Computed values

We ran r2SCAN on monoclinic Ag₁₀P₂S₈I₃Cl (Cm, monoclinic) and found that its E_form is -0.33 eV per atom. When orthorhombic WTiSe₄ (Pmma, orthorhombic) is calculated with rev-vdW-DF2, the E_form is -0.73 eV per atom. When trigonal Ga₃AlIn₂N₆ (P31m, trigonal) is calculated with MACE-MPA-0 (machine-learned potential), the E_form is -0.47 eV per atom. When an ultrathin sheet of WTiTe₄ is calculated with PBE, the E_form is -0.22 eV per atom. When monoclinic AlNbN₂Br₂ (Pm, monoclinic) is calculated with SevenNet-l3i5 (machine-learned potential) (remark: doubtful: it includes the strain energy of another functional's geometry), the E_form is -0.80 eV per atom. When an ultrathin sheet of monoclinic TiVSnS₆ (Cm, monoclinic) (1 layer) is calculated with PBE+D3(BJ), the E_form is -0.81 eV per atom. When an ultrathin sheet of rhombohedral SnSb₂Se₂Te₂ (R3m, rhombohedral) (1 layer) is calculated with SevenNet-l3i5+D3(BJ) (machine-learned potential), the E_form is -0.20 eV per atom. We ran RPBE on orthorhombic V₂RuCoSi₂ (Pmn2₁, orthorhombic) (remark: doubtful: it includes the strain energy of another functional's geometry) and found that its E_form is -0.49 eV per atom. When ZnSe (F-43m) is measured, the formation enthalpy is -159.1 kJ/mol (298 K). We ran PET-OMat-S+D3(BJ) (machine-learned potential) on wurtzite ZnSe (P63mc) and found that its E_form is -0.65 eV per atom. When trigonal Pt₂Se₃Te (P3m1, trigonal) is calculated with PET-OMat-S (machine-learned potential) (remark: doubtful: it includes the strain energy of another functional's geometry), the E_form is -0.36 eV per atom. When monoclinic In₃Al₂GaP₃As₃ (Cm, monoclinic) is calculated with PBEsol, the E_form is -0.31 eV per atom. When trigonal PdPtSbSn (P3m1, trigonal) is calculated with PBE (remark: doubtful: it includes the strain energy of another functional's geometry), the E_form is -0.38 eV per atom. When orthorhombic HfTiSi₂ (Pmn2₁, orthorhombic) is calculated with revPBE (remark: doubtful: it includes the strain energy of another functional's geometry), the E_form is -0.75 eV per atom. When monoclinic Pt₄GeSi₃ (Pm, monoclinic) is calculated with PET-MAD-S 1.6 (machine-learned potential), the E_form is -0.63 eV per atom. When trigonal Mg₂CdZnO₄ (P3m1, trigonal) is calculated with MACE-MPA-0 (machine-learned potential), the E_form is -2.04 eV per atom. When an ultrathin sheet of orthorhombic MnFePBr (Pmm2, orthorhombic) (1 layer) is calculated with rVV10, the E_form is -0.01 eV per atom. When orthorhombic GaAl₂As₃ (Imm2, orthorhombic) is calculated with PBE (remark: doubtful: it includes the strain energy of another functional's geometry), the E_form is -0.43 eV per atom. We ran r2SCAN on trigonal Ti₃Ta₃Al₂C₄ (P3m1, trigonal) and found that its E_form is -0.83 eV per atom. Measurements on HfSiO4 (hafnon (zircon structure), I41/amd) find a formation enthalpy of -2050.6 kJ/mol, or -3.5422 eV/atom (298 K, drop solution calorimetry). When tetragonal hafnium silicate (HfSiO₄) (I4₁md, tetragonal) is calculated with PBEsol, the E_form is -3.07 eV per atom. We ran LDA on orthorhombic Ni₂InSb (Pmn2₁, orthorhombic) (remark: doubtful: it includes the strain energy of another functional's geometry) and found that its E_form is -0.10 eV per atom. When monoclinic CdHg₅Se₃S₃ (Pm, monoclinic) is calculated with r2SCAN (remark: doubtful: it includes the strain energy of another functional's geometry), the E_form is -0.32 eV per atom. When CoPd (P-6m2) is calculated with PET-OMat-S (machine-learned potential), the E_form is 0.10 eV per atom. When monoclinic KLiTaNbO₆ (C2, monoclinic) is calculated with SevenNet-l3i5 (machine-learned potential), the E_form is -2.53 eV per atom. When Na3AgC2O6 (P-6m2) is calculated with PBE, the E_form is -1.47 eV per atom.